MgPt7Sn2P2 (I4/mmm); DFT (r2SCAN); reflectance (450 nm): 59 %; reflectance (550 nm): 59 %; reflectance (633 nm): 58 %; reflectance (650 nm): 58 %
Zr3Ni2PdZn3 (P-62m); DFT (r2SCAN); reflectance (450 nm): 54 %; reflectance (550 nm): 57 %; reflectance (633 nm): 56 %; reflectance (650 nm): 55 %
YCu2Zn3 (P6/mmm); DFT (r2SCAN); reflectance (450 nm): 34 %; reflectance (550 nm): 55 %; reflectance (633 nm): 71 %; reflectance (650 nm): 72 %
Ag2CuS2 (Immm); DFT (r2SCAN); reflectance (450 nm): 26 %; reflectance (550 nm): 28 %; reflectance (633 nm): 27 %; reflectance (650 nm): 28 %